compound, case, functional, remark, "infrared intensity (per cell, field normal to the surface) [km/mol]"
Si(001)-2×1 without spectator adsorbates, "band of the Si-H stretch of SiH bonded to Ge and two Si (one mode per cell) at the reacting site before the step H* + Cl* → HCl(g) (at the two atoms of one dimer (Si-H and Ge-Cl)), A_cell = 2.4 nm²", r2SCAN+rVV10, "not checked against measurements; this method's intensities are noisy on Si and Ge, and weak ones by twofold or more", 11
(101) surface of α-cristobalite SiO2 with 4.9 Q³ silanols/nm², "band of the O-H stretch of OH bonded to Si (one mode per cell) at the reacting site after the step O-SiH2I* + H2O → O-SiH2(OH)* + HI (earlier: SiH2I2 binds at O-H and loses I as HI), A_cell = 1.6 nm²", rev-vdW-DF2, not checked against measurements; the product may have lower forms, 5.9